First-principles data

Mg3La contact to Si(111) by r2SCAN with HSE06 band edges (remark: this method failed its lab check) → electron barrier 0.26 eV, hole barrier 0.86 eV
La_Ni substitutional defect at the interface between NiGe(101) and Ge(111), incorporated dose: 1.79x10^14 at/cm2 by HSE (remark: another sort of site lies lower; a coarse k-mesh; a lone dopant may differ; an idealized interface; the same calculation in r2SCAN failed its lab check) → shift of the electron barrier (doped less clean) 0.05 eV
ErSb(100) (Fm-3m)/In4Se3(010) (Pnnm) Schottky contact by r2SCAN+rVV10 with HSE06 band edges (remark: this method failed a lab check: a barrier's change between two metals on one substrate; 4f levels left out) → electron barrier 0.15 eV, hole barrier 0.47 eV
ZrO2 with a crystalline Ta3Ni overlayer, with 2 O/nm² at the interface by r2SCAN with HSE06 band edges (remark: a learned potential made the glass; doubtful) → hole barrier 4.135 eV